DFT results

According to HISS + one-dimensional multiphonon theory with HSE06 coupling, the (Va_O + Ga_Zn) complex in InGaZnO₄ (P2/m, monoclinic) (with its cations ordered, on the O site with 2 Ga + 2 Zn neighbours at a mean 1.99 Å, net spin 1 μB at charge +2 and 0 μB at charge +1, in a metastable form at charge +2) (remark: one charge is never the lowest (negative U); the pair isn't bound at some charges; depends on where the coupling is taken; such values missed their lab check badly, and real capture can be far faster) has a direct multiphonon capture cross-section at 300 K (hole capture at charge +1) of 7.4e-21 cm².

At the HISS + one-dimensional multiphonon theory with HSE06 coupling level, Wᵢ in 4H-SiC (net spin 0 μB at charge +4 and 1 μB at charge +3) (remark: an unsure charge correction; the repulsion is overstated; such values missed their lab check badly, and real capture can be far faster) shows a direct multiphonon capture cross-section at 300 K (hole capture at charge +3) of 6.5e-23 cm².

At the HSE06 + one-dimensional multiphonon theory level, Cr_Si in beta-Si₃N₄ (net spin 1 μB at charge +1 and 2 μB at charge 0) (remark: such values missed their lab check badly, and real capture can be far faster) shows a direct multiphonon capture cross-section at 300 K (hole capture at charge 0) of 3.1e-17 cm², a direct multiphonon capture cross-section at 150 K (hole capture at charge 0) of 4.6e-17 cm², a direct multiphonon capture cross-section at 450 K (hole capture at charge 0) of 2.4e-17 cm², a direct multiphonon capture coefficient at 300 K (hole capture at charge 0) of 3.6e-10 cm³/s and an activation energy of the capture cross-section near 300 K (hole capture at charge 0) of -0.02 eV.

According to HISS + one-dimensional multiphonon theory with HSE06 coupling, N_Al in AlN (net spin 1 μB at charge +3 and 0 μB at charge +2, in a metastable form at charge +2) (remark: the repulsion is overstated; such values missed their lab check badly, and real capture can be far faster) has a direct multiphonon capture cross-section at 300 K (hole capture at charge +2) of 1.2e-20 cm².

At the HISS + one-dimensional multiphonon theory with HSE06 coupling level, the (Hᵢ + Hf_Si) complex in alpha-quartz SiO₂ (P3₂21, trigonal) (net spin 1 μB at charge 0 and 0 μB at charge -1, in a metastable form at charge -1) (remark: one charge is never the lowest (negative U); one vibration describes it poorly; such values missed their lab check badly, and real capture can be far faster) shows a direct multiphonon capture cross-section at 300 K (electron capture at charge 0) of 1.8e-18 cm².

According to DD-r²SCAN + one-dimensional multiphonon theory with HSE06 coupling, Cu_Hf in ordered Hf₀.₅Zr₀.₅O₂ (Pc, monoclinic) (net spin 1 μB at charge -2 and 0 μB at charge -3) (remark: such values missed their lab check badly, and real capture can be far faster) has a direct multiphonon capture cross-section at 300 K (electron capture at charge -2) of 8.2e-21 cm².

According to HSE06 + one-dimensional multiphonon theory, Ir on Hf's site in monoclinic HfO2 (P21/c) (net spin 3 μB at charge +2 and 2 μB at charge +1, in a metastable form at charge +1) (remark: the spin is unsure; the host also self-traps holes; such values missed their lab check badly, and real capture can be far faster) has a direct multiphonon capture cross-section at 300 K (hole capture at charge +1) of 2.6e-18 cm², a direct multiphonon capture cross-section at 150 K (hole capture at charge +1) of 3.6e-19 cm², a direct multiphonon capture cross-section at 450 K (hole capture at charge +1) of 6e-18 cm², a direct multiphonon capture coefficient at 300 K (hole capture at charge +1) of 1.7e-11 cm³/s and an activation energy of the capture cross-section near 300 K (hole capture at charge +1) of 0.06 eV.

At the DD-r²SCAN + one-dimensional multiphonon theory with HSE06 coupling level, Si_N in GaN (net spin 1 μB at charge 0 and 0 μB at charge -1) (remark: other routes probably dominate; such values missed their lab check badly, and real capture can be far faster) shows a direct multiphonon capture cross-section at 300 K (electron capture at charge 0) of 1.3e-23 cm².

According to HISS + one-dimensional multiphonon theory with HSE06 coupling, Hᵢ in monoclinic ZrO₂ (net spin 0 μB at charge +1 and 1 μB at charge 0) (remark: one charge is never the lowest (negative U); from an extrapolated curve; near or past the s-wave limit, so it only shows fast capture; such values missed their lab check badly, and real capture can be far faster) has a direct multiphonon capture cross-section at 300 K (electron capture at charge +1) of 1.3e-13 cm².

At the HISS + one-dimensional multiphonon theory with HSE06 coupling level, Rh on Si's site in zinc-blende SiGe (F-43m) (an ordered alloy, net spin 1 μB at charge 0 and 0 μB at charge -1) (remark: the same atoms are lower as another defect; from an extrapolated curve; depends on where the coupling is taken; such values missed their lab check badly, and real capture can be far faster) shows a direct multiphonon capture cross-section at 300 K (electron capture at charge 0) of 5e-16 cm².

At the r²SCAN + one-dimensional multiphonon theory with HSE06 coupling level, P on O's site in alpha-Al2O3 (R-3c) (net spin 1 μB at charge +2 and 0 μB at charge +1, in a metastable form at charge +1) (remark: one charge is never the lowest (negative U); depends on where the coupling is taken; such values missed their lab check badly, and real capture can be far faster) shows a direct multiphonon capture cross-section at 300 K (hole capture at charge +1) of 8.1e-20 cm².

At the HSE06 + one-dimensional multiphonon theory level, Pt_Ga in β-Ga₂O₃ (C2/m, monoclinic) (on the Ga site with 6 O neighbours at a mean 2.00 Å, net spin 1 μB at charge 0 and 0 μB at charge -1) (remark: a lower electronic state was found; the carrier changes its orbital on the way; such values missed their lab check badly, and real capture can be far faster) shows a direct multiphonon capture cross-section at 300 K (electron capture at charge 0) of 3.8e-20 cm², a direct multiphonon capture cross-section at 150 K (electron capture at charge 0) of 1.9e-23 cm², a direct multiphonon capture cross-section at 450 K (electron capture at charge 0) of 1e-18 cm², a direct multiphonon capture coefficient at 300 K (electron capture at charge 0) of 8.6e-13 cm³/s and an activation energy of the capture cross-section near 300 K (electron capture at charge 0) of 0.24 eV.

According to r²SCAN + one-dimensional multiphonon theory with HSE06 coupling, the (Va_Si + Zn_Si) complex in Si (net spin 1 μB at charge -1 and 2 μB at charge -2, in a metastable form at charge -2) (remark: it has rearranged away from the named sites; the spin is unsure; the carrier changes its orbital on the way; one charge would lose its carrier to a band; from an extrapolated curve; other routes probably dominate; such values missed their lab check badly, and real capture can be far faster) has a direct multiphonon capture cross-section at 300 K (electron capture at charge -1) of 2.8e-19 cm².

At the DD-r²SCAN + one-dimensional multiphonon theory with HSE06 coupling level, a vacancy of O next to a vacancy of O in wurtzite ZnO (P63mc) (net spin 0 μB at charge +2 and 1 μB at charge +1) (remark: one charge is never the lowest (negative U); from an extrapolated curve; such values missed their lab check badly, and real capture can be far faster) shows a direct multiphonon capture cross-section at 300 K (hole capture at charge +1) of 1.5e-24 cm².

At the HISS + one-dimensional multiphonon theory with HSE06 coupling level, the (Hᵢ + Va_Ge) complex in Ge (net spin 0 μB at charge -1 and 1 μB at charge -2) (remark: the spin is unsure; other routes probably dominate; such values missed their lab check badly, and real capture can be far faster) shows a direct multiphonon capture cross-section at 300 K (electron capture at charge -1) of 1.4e-20 cm².